{"compound": "NiN4H6O4", "space_group": "No. 12", "system": "at 6 GPa", "method": "rev-vdW-DF2", "onset of the high-absorption region (α ≥ 10/μm) [eV]": 2.340, "589 nm reflectivity [%]": 18.98, "refractive index at a wavelength of 589 nm": 2.475, "imaginary refractive index (589 nm)": 0.377, "refractive index at a wavelength of 193 nm": 1.569, "imaginary refractive index (193 nm)": 0.155}
{"compound": "Ag2AsOF5", "space_group": "No. 44", "method": "HSE06 hybrid DFT", "onset of the high-absorption region (α ≥ 10/μm) [eV]": 7.045, "589 nm reflectivity [%]": 3.336, "refractive index at a wavelength of 589 nm": 1.447, "imaginary refractive index (589 nm)": 0.000, "refractive index at a wavelength of 193 nm": 1.558, "imaginary refractive index (193 nm)": 0.078}
{"compound": "Pb2GeO4", "space_group": "I4/mmm", "system": "on the lattice of Ca2GeO4", "method": "MS0", "onset of the high-absorption region (α ≥ 10/μm) [eV]": 2.684, "589 nm reflectivity [%]": 23.00, "refractive index at a wavelength of 589 nm": 2.843, "imaginary refractive index (589 nm)": 0.000, "refractive index at a wavelength of 193 nm": 2.665, "imaginary refractive index (193 nm)": 1.643}
{"compound": "GeCl3", "space_group": "No. 148", "system": "at 4 GPa", "method": "PBEsol0", "onset of the high-absorption region (α ≥ 10/μm) [eV]": 5.723, "imaginary refractive index (589 nm)": 0.000}
{"compound": "BaAg2SiS3Se", "space_group": "P1", "method": "DFT (PBEsol)", "onset of the high-absorption region (α ≥ 10/μm) [eV]": 2.501, "589 nm reflectivity [%]": 27.57, "refractive index at a wavelength of 589 nm": 3.208, "imaginary refractive index (589 nm)": 0.095, "refractive index at a wavelength of 193 nm": 2.021, "imaginary refractive index (193 nm)": 1.835}
{"compound": "K3Ca2F7", "space_group": "No. 139", "method": "r2SCAN meta-GGA", "onset of the high-absorption region (α ≥ 10/μm) [eV]": 8.369, "589 nm reflectivity [%]": 2.873, "refractive index at a wavelength of 589 nm": 1.408, "imaginary refractive index (589 nm)": 0.000, "refractive index at a wavelength of 193 nm": 1.519, "imaginary refractive index (193 nm)": 0.000}
{"compound": "chalcopyrite zinc tin diphosphide", "space_group": "No. 122", "system": "-2% biaxial strain in the (001) plane", "method": "HSE06 hybrid DFT", "onset of the high-absorption region (α ≥ 10/μm) [eV]": 2.675, "589 nm reflectivity [%]": 29.34, "refractive index at a wavelength of 589 nm": 3.361, "imaginary refractive index (589 nm)": 0.089, "refractive index at a wavelength of 193 nm": 1.964, "imaginary refractive index (193 nm)": 2.808}
{"compound": "Mg4HgSe5", "space_group": "No. 166", "system": "on the lattice of Mg4HgS5", "method": "HSE06 hybrid DFT", "onset of the high-absorption region (α ≥ 10/μm) [eV]": 3.424, "589 nm reflectivity [%]": 23.26, "refractive index at a wavelength of 589 nm": 2.862, "imaginary refractive index (589 nm)": 0.038, "refractive index at a wavelength of 193 nm": 3.174, "imaginary refractive index (193 nm)": 2.015}